Computed values

Formula; Symmetry; Case; Functional; Remark; Result
Ag3Cu3P2S8; P1, No. 1; -; GGA-PBEsol; -; hole mass (harmonic mean over directions) 0.710 m_e
LiReO4; I41cd; -; GGA-PBEsol; doubtful; hole mass (harmonic mean over directions) 6.824 m_e
PbSb2O6; P-31m; -; GGA-PBEsol; -; hole mass (harmonic mean over directions) 0.672 m_e
SiSSe; P21/c, No. 14; +1% [001] uniaxial strain; rev-vdW-DF2; doubtful; hole mass (harmonic mean over directions) 1.690 m_e
Rb2GeSb2; Ibam, No. 72; -; r²SCAN; -; "hole mass (harmonic mean over directions) 0.764 m_e; shear modulus (Hill average) 7.01 GPa; Young's modulus (Hill average) 18.38 GPa; Poisson's ratio (Hill average) 0.311; longitudinal speed of sound in a polycrystal 2.536 km/s"
potassium cadmium germanide (K2CdGe); Cmcm, No. 63; -; MVS; -; hole mass (harmonic mean over directions) 0.952 m_e
mercury dichloride; Cmc21, No. 36; -; LDA; doubtful; hole mass (harmonic mean over directions) 3.048 m_e
HfSn3O8; P2; at 12 GPa; r²SCAN; doubtful; hole mass (harmonic mean over directions) 2.320 m_e